compound	space group	theory	remark	magnetic moment per atom [μB/atom]
cubic Pt3LuB	Pm-3m	DFT (PBE)	-	0.00
orthorhombic AcSbTe	Pnma	DFT (r2SCAN)	-	0.00
cubic Rh6CeSb	Fm-3m	DFT (r2SCAN)	-	0.00
hexagonal AuKTe	P63/mmc	hybrid DFT (HSE06)	-	0.00
trigonal YLu2O3F3	P-3m1	DFT (r2SCAN)	-	0.00
rhombohedral EuLi5Ge2	R-3m	r²SCAN+rVV10	the magnetic order is undecided	0.00
orthorhombic Li2GeWO6	Pnn2	DFT (r2SCAN)	-	0.00
tetragonal CsFeCl4 (caesium tetrachloroferrate(III))	I41/a	r²SCAN+rVV10	-	0.00